gaseous LaHCl2⁻, doublet, anion of: dichlorohydridolanthanum by ωB97X-D3(BJ) => La–H interatomic distance 2.197 Å, r(La-Cl) (center to ligand) 2.676 Å, θ(Cl–La–Cl) 117 deg, minimum bond angle θ(Cl–La–H) 111 deg, largest Cl–La–H bond angle 112 deg